First-principles data

- ordered HgS0.5Se0.25Te0.25 (Pmm2), neutral S self-interstitial, 32-site supercell: DFT-PBEsol calculated E_gap (HOMO-LUMO) 0.022 eV
- Au2Sn3 (R-3c), Ag at the Au position, substituted fraction x = 1/12: MACE-MPA-0 (machine-learned potential) substitutional energy 0.29 eV
- hexagonal diamond Si: DFT-HSE06 calculated maximum bandgap in the neighbourhood of the Fermi energy 0.993 eV, calculated E_gap (HOMO-LUMO) 0.993 eV; vs observed: optical gap 1.2 eV (4H, single crystal)
- BaAuAl2Ge (I4mm), (100) surface, 13.3 Å film: DFT-HSE06 E_vac − EF 3.43 eV
- YPt2Cu2 (I4/mmm), neutral Cu self-interstitial, 25-site supercell: HSE12s electronic DOS in a window of about ±0.4 eV centered on the Fermi energy 0.270 states/eV per atom
- NaAlSi (P4/nmm), Ga at the Si position, substituted fraction x = 1/8: LAK (remark: doubtful: it includes the strain energy of another functional's geometry) substitutional energy 0.16 eV
- Mg4AuSn (R-3m): AM05 electronic DOS in a window of about ±0.4 eV centered on the Fermi energy 0.373 states/eV per atom
- BeLa3CrS7 (P63), neutral La vacancy, 24-site supercell: DFT-PBEsol (remark: not the ground state; doubtful: the moment doesn't fit the electron count, so bands are partly filled on this k-mesh) total magnetization of the cell 3.305 μ_B, largest single-site spin moment (m_max) 2.206 μ_B
- Ca3AgGa3Sn2 (P-62m): DFT-r2SCAN E_f -0.51 eV per atom
- (010)-oriented Sr2Ir2CuSi3 surface (Amm2), 8.4 Å slab: DFT-r2SCAN average nearest-neighbor distance 2.548 Å, film thickness t from the outermost nuclear positions 7.047 Å, shortest interatomic contact 2.326 Å
- Au4Zn3In (P4/mmm): mBEEF electronic DOS in a window of about ±0.4 eV centered on the Fermi energy 0.233 states/eV per atom
- TaW3S2Se6 (P3m1), Bi at the S position (site 2 of 2), substituted fraction x = 1/6: HSE06+D3(BJ) (remark: doubtful: it includes the strain energy of another functional's geometry) substitutional energy 3.07 eV
- Cs2PdTeSe (Pmc21): DFT-r2SCAN calculated band gap 1.26 eV
- cubic Laves phase EuPt2, Fe at the Pt position, substituted fraction x = 1/16: SevenNet-l3i5 (machine-learned potential) substitutional energy 1.44 eV
- (110)-oriented LuNbO4 surface (C2/m), 11.3 Å slab: DFT-HSE06 calculated smallest valence-to-conduction band gap at the same k-point 5.464 eV
- ordered Cd0.5Zn0.5SiAs2 (I-4), Au at the Zn position, substituted fraction x = 1/8: DFT-r2SCAN (remark: doubtful: the moment doesn't fit the electron count, so bands are partly filled on this k-mesh) total magnetization of the cell 0.750 μ_B, largest single-site spin moment (m_max) 0.112 μ_B
- ZrW2Mo3N6 (P312): PBEsol+DMFT calculated band gap 0.00 eV
- Sr5BiAs2 (I4/mcm), neutral As vacancy, 32 atoms per supercell, pure elements as reference: DFT-HSE06 (remark: doubtful: it includes the strain energy of another functional's geometry) formation energy 3.58 eV
- RuNi3Si4 (R3), neutral Ni-on-Ru antisite, 32-site supercell: optPBE-vdW electronic DOS in a window of about ±0.4 eV centered on the Fermi energy 0.308 states/eV per atom
- MgV2HfO6 (R3): HSEsol (remark: doubtful) calculated maximum bandgap in the neighbourhood of the Fermi energy 2.132 eV
- (110)-oriented CaMgLa2 surface (P4/mmm), 8.5 Å slab: DFT-PBEsol E_vac − EF 2.93 eV
- CaTi4O8 (R-3m): DFT (LDA) electronic DOS in a window of about ±0.4 eV centered on the Fermi energy 0.574 states/eV per atom
- SrRu2O6 (P-31m), Se substituting for O, 1 in 18: DFT-HSE06 (remark: doubtful: it includes the strain energy of another functional's geometry) substitutional energy 2.89 eV
- LiRaFeF6 (P312), (11-20) surface, 10.6 Å film: HISS conduction band minimum below the vacuum level 3.85 eV